Calculated properties

crystal, system, functional, ²⁷Al quadrupolar coupling constant [MHz], spin-up minus spin-down electron count in the atom's Voronoi cell [electrons]
θ-aluminium oxide, "H interstitial defect complexed with Hf substituting for Al, charge -1, spin 1/2, on the Al site with 6 O at a mean 1.93 Å, about Cs symmetry, nucleus: Al with 6 O at 1.86 to 2.06 Å, 3.13 Å from the atom with the most spin, mean of 2 alike", PBEsol on HSE06 geometries, 4.96, 0.005
wurtzite aluminium nitride, "N vacancy complexed with Ga substituting for Al, charge -2, spin 1/2, about Cs symmetry, nucleus: Al with 3 N at 1.94 to 1.96 Å, 2.71 Å from the atom with the most spin, mean of 2 alike", DD-PBE0 on HSE06 geometries, 6.51, 0.178